Computed values

crystal	functional	remark	minimum energy thermochemically required for the reaction at 0 K [eV]
e + OsI2 → I + OsI+ + 2e (dissociative ionization, gas phase)	PBE0-D3(BJ)//ωB97X-D3(BJ)	not checked against measurements; includes a large, rough spin-orbit shift	11.21
gas-phase negative ion formation via e⁻ + IrHCl → IrCl⁻ + H	r²SCAN-D4//ωB97X-D3(BJ)	not checked against measurements; a ground state's spin is unsure	0.95